Crystal; Space group; Case; Functional; Remark; Result
CoNiSi4; -; film with its surfaces parallel to the (100) planes, t_film ≈ 8 Å, surface ∥ parent {110}_cubic, outermost Co → Pt; PBE; -; calculated band gap 0.00 eV
Zn7Hg2S3Te6; Cm; -; Stillinger-Weber (force field); -; V/N 26.5 Å³ per atom
Ba2O6SnTi; No. 225; Ta_Sn center, site fraction 1/4; r2SCAN; -; ΔE_sub -3.67 eV
CoNiSi6Ti; No. 156; V_Ti[0] center, relative to the pure elements, supercell of 36 atoms; AM05; doubtful: it includes the strain energy of another functional's geometry; E_f 3.16 eV
CdHg3Te6Zn2(010); No. 8; slab thickness = 6.7 Å; LDA; -; conduction band minimum below the vacuum level 3.52 eV
ordered Mg0.25Zn0.75S0.5Te0.5(11-20); No. 156; slab thickness = 6.3 Å; PBE; -; surface energy 0.28 J m-2
IrCuAl3; P3m1; -; LDA; -; mean density of states in a window of roughly ±0.2 eV centred on EF 0.202 states/eV per atom
CSiTi2; No. 44; -; PET-OMAD-S (machine-learned potential); without LO-TO splitting; highest phonon wavenumber at q = 0 (without LO–TO splitting) 650 1/cm
C2Hf3N(100); No. 12; slab thickness = 6.8 Å; PBEsol; -; E_vac − EF 3.12 eV
CdHg4S5; Imm2; (100) surface, 8.3 Å film; LDA; -; calculated smallest direct gap 0.824 eV
Si4TaTi; No. 22; vanadium-on-titanium substitution, site fraction 1/6; PET-OMat-S (machine-learned potential); -; ΔE_sub 0.37 eV
LaPd2Sb2; No. 129; -; PBE; -; mean density of states in a window of roughly ±0.2 eV centred on EF 0.342 states/eV per atom